DFT results

AgCd2InS4 in I-42m, Al substituting for In, 1 in 5 by HSE06 (remark: doubtful: it includes the strain energy of another functional's geometry) -> substitutional energy -1.33 eV
ordered Cd0.375Hg0.125Zn0.5S in #6, Li substitutional on Zn (site 1 of 4), 1 in 8 by HSE06 (remark: doubtful: it includes the strain energy of another functional's geometry) -> substitutional energy 0.93 eV
BaBiBS4 in #2, Zn substitutional on B, 1 in 6 by r²SCAN -> substitutional energy 1.86 eV
Cr in Pm-3n, Hf substituting for Cr (14-fold site), 1 in 32 by PET-OMAD-S (machine-learned potential) -> substitutional energy 1.39 eV
Sc5GeTe5 in #2, I substitutional on Te (site 3 of 3), 1 in 15 by HSE06 -> substitutional energy 0.74 eV
Be3Zn3SeTe5 in P3m1, I substituting for Te (site 5 of 5), 1 in 15 by HSE06 (remark: doubtful: it includes the strain energy of another functional's geometry) -> substitutional energy 1.96 eV
In2Ga2P3As in Cm, Cd substituting for In (next to 4 P), 1 in 8 by PBEsol -> substitutional energy 0.78 eV
YRu4Sn6 in I-42m, Bi substituting for Sn (site 1 of 2), 1 in 18 by LDA (remark: doubtful: it includes the strain energy of another functional's geometry) -> substitutional energy 0.45 eV
As2Se3, S substituting for Se (3-fold site) in a sheet, 1 in 27 by LDA (remark: doubtful: it includes the strain energy of another functional's geometry) -> substitutional energy -0.05 eV
Mg3PtAl3Ge2 in #189, Sb substitutional on Ge, 1 in 6 by LDA (remark: doubtful: it includes the strain energy of another functional's geometry) -> substitutional energy 0.26 eV
CeIrIn5 in P4/mmm, Ga substituting for In (12-fold site), 1 in 20 by PBEsol -> substitutional energy 0.05 eV
Ta5Nb2MoC8 in #12, Ti substitutional on Ta (site 1 of 4), 1 in 10 by r²SCAN -> substitutional energy -0.98 eV
Nb2RuB2 in #128, C substitutional on B, 1 in 16 by HSE06 -> substitutional energy 1.56 eV
B11 TiAu, Re substitutional on Ti, 1 in 16 by MACE-MPA-0 (machine-learned potential) -> substitutional energy 1.44 eV
Sc4AgZn in P4/mmm, Al substituting for Zn, 1 in 4 by LDA (remark: doubtful: it includes the strain energy of another functional's geometry) -> substitutional energy -0.20 eV
ordered Ti2CGe0.5Sn0.5 in #187, In substitutional on Sn, 1 in 4 by LDA (remark: doubtful: it includes the strain energy of another functional's geometry) -> substitutional energy -0.01 eV